First-principles data

F-43m CuCl(110) on C2/c Y2SiO5(20-1) was studied in r2SCAN+rVV10 with HSE06 band edges, where its valence offset (film less substrate) equals 2.41 eV and its conduction offset (film less substrate) equals -1.79 eV. Within r2SCAN+rVV10 with HSE06 band edges, orthorhombic Sb2Se3(100) deposited on orthorhombic Sb2S3(100) is found to have a valence offset (film less substrate) of 0.24 eV and a conduction offset (film less substrate) of -0.20 eV. a tetragonal LaOBr(001)/fcc Ni(110) stack was studied in r2SCAN+rVV10 (remark: an idealized interface; this method failed its lab check), where its inverse interface capacitance with frozen ions equals -1.5 m²/F and its added equivalent oxide thickness with frozen ions equals -0.5 Å. a perovskite LaLuO3(100)/cubic VN(100) stack was studied in r2SCAN+rVV10 (remark: an idealized interface; this method failed its lab check), where its inverse interface capacitance with frozen ions equals 0.6 m²/F and its added equivalent oxide thickness with frozen ions equals 0.2 Å. MoNi4 on top of BAs(001) was studied in r2SCAN with HSE06 band edges (remark: this method failed its lab check), where its electron barrier equals 1.33 eV and its hole barrier equals 0.43 eV. Within r2SCAN+rVV10, monolayer InSe in contact with Sb(01-12) is found to have a unrelaxed work of separation of 0.283 J/m², a spacing of 3.411 Å, a work function of the contact of 4.241 eV and a change of vacuum level on adding the sheet of 0.140 eV. largely disordered Pt3Lu on an amorphous HfO2 substrate was studied in r2SCAN with HSE06 band edges (remark: a learned potential made the glass; doubtful), where its hole barrier equals 3.347 eV. Within r²SCAN, Ru2Si on top of AlP(110) is found to have an interface energy of 0.42 J/m². Within r2SCAN+rVV10, a tetragonal VNi3(112)/rhombohedral ScAlCO(10-11) stack is found to have a shortest distance across of 1.95 Å and an interface dipole of 2.42 eV. Within r2SCAN+rVV10, a hexagonal TaB2(10-12)/cubic CaS(100) stack is found to have a shortest distance across of 2.55 Å and an interface dipole of 1.50 eV. Within HSE06+SOC, a GaN/Ga0.875In0.125N heterostructure on a (0001) Ga0.875In0.125N substrate is found to have an electron barrier from the first layer into the second of -0.291 eV, a computed first layer's gap of 3.040 eV and a computed second layer's gap of 2.689 eV. Within r2SCAN+rVV10 with HSE06 band edges, tetragonal Ga2AsP(100) [zincblende (110)] deposited on tetragonal ZnSiAs2(110) (remark: not checked against measurements) is found to have a valence offset (film less substrate) of -0.04 eV and a conduction offset (film less substrate) of 0.03 eV.